TaMoN2 (space group P-3m1), neutral Ta vacancy, 36-atom cell; r²SCAN; average outward displacement of the defect's nearest neighbors: 0.023 angstrom; maximum host-atom displacement: 0.125 angstrom
ScGeSbTe$_{4}$ (space group R3m), ultrathin sheet, 1L nanosheet; LDA (remark: doubtful); CBM depth below vacuum: 4.62 eV